Simulation summary

1. Sc₂Sb/SiGe(110): r2SCAN meta-GGA interfacial energy 0.02 J m⁻²